Ta2N in P-31m, F migration by the interstitial mechanism, in the fastest direction, within the (001) plane, under 1 bar each of HF and H2, as if the solution stayed dilute and no compound formed; r2SCAN + harmonic transition-state theory (remark: not checked against measurements; reaching this path from the most stable site may cost more); common logarithm of the permeability coefficient in atoms per metre per second at 100 °C -27.2; common logarithm of the permeability coefficient in atoms per metre per second at 400 °C -7.4; common logarithm of the permeability coefficient in atoms per metre per second at 800 °C 1.8
TiAlN2 in I41/amd, O migration by the interstitial mechanism, at rest O takes a site of N and pushes that atom out, in the fastest direction, within the (001) plane, under 1 bar each of H2O and H2, as if the solution stayed dilute and no compound formed; r2SCAN + harmonic transition-state theory (remark: not checked against measurements); common logarithm of the permeability coefficient in atoms per metre per second at 100 °C -50.2; common logarithm of the permeability coefficient in atoms per metre per second at 400 °C -19.0; common logarithm of the permeability coefficient in atoms per metre per second at 800 °C -4.4
Ru₂Al₃ in I4/mmm, F hopping between interstitial positions, in the fastest direction, within the (001) plane, under 1 bar of F2, as if the solution stayed dilute and no compound formed; PBEsol + harmonic transition-state theory on rescaled r2SCAN geometries and vibrations (remark: not checked against measurements; the barrier differs much at the rougher settings that chose the path); common logarithm of the permeability coefficient in atoms per metre per second at 400 °C 14.8; common logarithm of the permeability coefficient in atoms per metre per second at 800 °C 16.0
RhAl in Pm3̄m, B hopping between interstitial positions, under 1 bar each of B2H6 and H2, as if the solution stayed dilute and no compound formed; RPBE + harmonic transition-state theory on rescaled r2SCAN geometries and vibrations (remark: not checked against measurements); common logarithm of the permeability coefficient in atoms per metre per second at 100 °C -28.1; common logarithm of the permeability coefficient in atoms per metre per second at 400 °C -3.2; common logarithm of the permeability coefficient in atoms per metre per second at 800 °C 8.4
Rh in Fm-3m, I migration by the interstitial mechanism, on the way I takes a site of Rh and pushes that atom out, under 1 bar each of HI and H2, as if the solution stayed dilute and no compound formed; PBEsol + harmonic transition-state theory on rescaled r2SCAN geometries and vibrations (remark: not checked against measurements; the small cell strains the interstitial, raising its energy; the small cell strains the saddle, raising its energy; one saddle of the network is mostly a move of host atoms, with an assumed prefactor; the barrier differs much at the rougher settings that chose the path); common logarithm of the permeability coefficient in atoms per metre per second at 100 °C -111.1; common logarithm of the permeability coefficient in atoms per metre per second at 400 °C -53.8; common logarithm of the permeability coefficient in atoms per metre per second at 800 °C -27.1
Hf in P6₃/mmc, H hopping between interstitial positions, no tunneling, in the fastest direction, nearly isotropic, under 1 bar of H2, as if the solution stayed dilute and no compound formed; r2SCAN+rVV10 + harmonic transition-state theory on rescaled r2SCAN geometries and vibrations (remark: the same calculation in r2SCAN missed its lab check on activation energies; beyond the dilute limit, so only a formal value); common logarithm of the permeability coefficient in atoms per metre per second at 100 °C 18.5; common logarithm of the permeability coefficient in atoms per metre per second at 400 °C 19.0; common logarithm of the permeability coefficient in atoms per metre per second at 800 °C 19.2
Mo3Si in Pm-3n, F migration by the interstitial mechanism, under 1 bar each of HF and H2, as if the solution stayed dilute and no compound formed; RPBE + harmonic transition-state theory on rescaled r2SCAN geometries and vibrations (remark: not checked against measurements); common logarithm of the permeability coefficient in atoms per metre per second at 100 °C -53.9; common logarithm of the permeability coefficient in atoms per metre per second at 400 °C -22.0; common logarithm of the permeability coefficient in atoms per metre per second at 800 °C -7.2
NiAl in Pm3̄m, O hopping between interstitial positions, under 1 bar of O2, as if the solution stayed dilute and no compound formed; RPBE + harmonic transition-state theory on rescaled r2SCAN geometries and vibrations (remark: not checked against measurements; rough, as the barrier is comparable to kT; beyond the dilute limit, so only a formal value); common logarithm of the permeability coefficient in atoms per metre per second at 100 °C 19.4; common logarithm of the permeability coefficient in atoms per metre per second at 400 °C 18.6
CoSi in P2₁3, F hopping between interstitial positions, under 1 bar of F2, as if the solution stayed dilute and no compound formed; PBEsol + harmonic transition-state theory on rescaled r2SCAN geometries and vibrations (remark: not checked against measurements); common logarithm of the permeability coefficient in atoms per metre per second at 100 °C -27.9; common logarithm of the permeability coefficient in atoms per metre per second at 400 °C -7.4; common logarithm of the permeability coefficient in atoms per metre per second at 800 °C 2.3
Ir in Fm3̄m, Cl hopping between interstitial positions, under 1 bar of Cl2, as if the solution stayed dilute and no compound formed; RPBE + harmonic transition-state theory on rescaled r2SCAN geometries and vibrations (remark: not checked against measurements; the small cell strains the interstitial, raising its energy; the small cell strains the saddle, raising its energy); common logarithm of the permeability coefficient in atoms per metre per second at 100 °C -120.0; common logarithm of the permeability coefficient in atoms per metre per second at 400 °C -58.8; common logarithm of the permeability coefficient in atoms per metre per second at 800 °C -30.3
Mo in Im3̄m, He hopping between interstitial positions, under 1 bar of He, as if the solution stayed dilute and no compound formed; r2SCAN+rVV10 + harmonic transition-state theory on rescaled r2SCAN geometries and vibrations (remark: not checked against measurements; rough, as the barrier is comparable to kT); common logarithm of the permeability coefficient in atoms per metre per second at 100 °C -58.3; common logarithm of the permeability coefficient in atoms per metre per second at 400 °C -25.0; common logarithm of the permeability coefficient in atoms per metre per second at 800 °C -9.6
TiAl in P4/mmm, C hopping between interstitial positions, in the fastest direction, within the (001) plane, under 1 bar each of CH4 and H2, as if the solution stayed dilute and no compound formed; r2SCAN + harmonic transition-state theory (remark: not checked against measurements; run without spin, though r2SCAN would give the crystal moments; reaching this path from the most stable site may cost more; beyond the dilute limit, so only a formal value); common logarithm of the permeability coefficient in atoms per metre per second at 100 °C -8.9; common logarithm of the permeability coefficient in atoms per metre per second at 400 °C 7.4; common logarithm of the permeability coefficient in atoms per metre per second at 800 °C 15.4